{"formula": "Sn3SiO8", "sg": "Cmmm", "xc": "PBE+D3", "calculated widest band gap in the vicinity of the Fermi level [eV]": 1.054, "calculated HOMO-LUMO energy gap ΔEHL [eV]": 1.054}
{"formula": "MgHgS2", "sg": "R3m", "case": "neutral Mg-on-Hg antisite defect (Mg(Hg)), 28-atom simulation cell", "xc": "HSEsol", "calculated widest band gap in the vicinity of the Fermi level [eV]": 1.915, "calculated HOMO-LUMO energy gap ΔEHL [eV]": 1.915}
{"formula": "Zn5S4Se", "sg": "I-4", "case": "neutral missing Zn atom (v(Zn)) (next to 3 S and 1 Se), 30-atom simulation cell", "xc": "PBE", "remark": "doubtful: the moment doesn't fit the electron count, so bands are partly filled on this k-mesh", "calculated widest band gap in the vicinity of the Fermi level [eV]": 1.838, "calculated HOMO-LUMO energy gap ΔEHL [eV]": 0.000}
{"formula": "ZnAlInSe4", "sg": "I-4", "case": "N substituting for Se, 1 in 20", "xc": "B3LYP", "remark": "doubtful", "calculated widest band gap in the vicinity of the Fermi level [eV]": 1.581}